compound, symmetry, system, functional, remark, total magnetic moment per atom [Bohr magnetons per atom]
MnRhPtNi, "Pmmm, No. 47", -, PBEsol, -, 1.0
CrTi2Te4, "C2/m, No. 12", spins parallel, r2SCAN, -, 0.3
Nb3Co4Ag, P3m1, -, r2SCAN, -, 0.8
YMn3In9, "C2/m, No. 12", -, r2SCAN, -, 0.8
VTe, "Cmcm, No. 63", -, PBEsol, -, 0.0
Y2FeC, "Immm, No. 71", -0.5% biaxial strain in the (001) plane, SOGGA, -, 0.2
PuTe, "Pm-3m, No. 221", -, r2SCAN, -, 3.0
Fe5CoRh2, "I4/mmm, No. 139", "-2.25% biaxial strain in the (001) plane, other dimensions held", PBEsol, -, 2.2
MnF3, "C2/c, No. 15", spins 90° spiral, vdW-DF-cx+U, doubtful: it relaxed to a cell whose proportions differ from the given one's by over 8%, 0.0
B2 FeAl, -, "+2% uniaxial strain along [110], other dimensions held", LDA, -, 0.3
Ba3SrRh2O9, "P-3m1, No. 164", at 6 GPa, WC, -, 0.3
Pt5NiZn4, "P4/mmm, No. 123", -, WC, -, 0.1
Cr2GaN, R3m, spins alternating (11-20) planes, SOGGA, -, 0.0
Ru3CuCo3, R3m, -, r2SCAN, -, 1.1
CaCrO2, P4/mmm, -, r2SCAN, not the ground state, 0.8
Co2Al3, "I4/mmm, No. 139", at 3 GPa, PBEsol+SOC, -, 0.2